YPd5Si (space group P4/mmm), neutral Pd vacancy (11-fold site), 28-atom cell / LDA / density of states within about 0.4 eV of the Fermi energy 0.192 states/eV per atom
AgCrTe2 (space group R-3m) / MGGAC / calculated band-gap energy 0.22 eV
Rb2PBr5 (space group I4mm), (100) surface, 15.4 Å film / PBEsol / specific surface energy 0.10 J/m²
ScO (space group R-3m), substitutional Ta on the Sc site (6-fold site), 3.85% Ta-doped / PBEsol / calculated ε(lowest unoccupied) − ε(highest occupied) 0.000 eV
(10-10)-oriented La2PtAs2 surface (space group P63/mmc), d_slab = 11.3 Å / r2SCAN / mean nearest-neighbour distance 2.825 Å / extent of the slab's atomic coordinates along the surface normal 9.824 Å / shortest interatomic contact 2.415 Å
beta-Pt2Si, substitutional Cr on the Si site (site 1 of 2), 11.1% Cr-doped / optB86b-vdW / density of states within about 0.4 eV of the Fermi energy 0.378 states/eV per atom / spin polarization P close to the Fermi level 39.12 % / cell spin magnetic moment 2.308 Bohr magnetons / maximum local spin moment 2.346 Bohr magnetons
Y3InO (space group P63/mmc), substitutional Se on the O site, on 1 of 6 sublattice sites / r2SCAN+D3(BJ)-ATM / ΔE_sub 4.37 eV
(100)-oriented TlF3 surface (space group Pnma), d_slab = 8.8 Å / r2SCAN / E_vac − E_CBM 7.08 eV
Pd13Pt2Au18 (space group C2), pair in the far arrangement / HISS / density of states within about 0.4 eV of the Fermi energy 0.355 states/eV per atom
Ag9BS6 (space group P1), neutral antisite B on the S sublattice (site 3 of 6), relative to the pure elements, supercell of 32 atoms / MS0 (remark: doubtful: it includes the strain energy of another functional's geometry) / formation energy E_f 2.52 eV
BaSrSiO4 (space group P21/m), neutral Ba vacancy, relative to the pure elements, supercell of 28 atoms / r2SCAN / formation energy E_f 9.79 eV
hexagonal Sb2Te (space group P-3m1), Br substituting for Te (3-fold site), 1 in 12 / v2-sregTM / density of states within about 0.4 eV of the Fermi energy 0.308 states/eV per atom
IrPt2, (10-10) film, ~12 Å thick ({211} of the parent cubic lattice), outermost Pt replaced by Pd / r2SCAN / vacuum work function 5.05 eV
CsKZnSn (space group Amm2), neutral Cs vacancy, 32-atom cell, from the pure elements / PET-OMat-S (machine-learned potential) / formation energy E_f 0.65 eV
NbCr2Se6 (space group C2/m) / rVV10 (remark: without LO-TO splitting) / maximum zone-center phonon frequency (no LO-TO splitting) 263 1/cm
La3BiSe2 (space group P-3m1) / r2SCAN-L (remark: doubtful: it includes the strain energy of another functional's geometry) / ΔE_f -1.83 eV atom⁻¹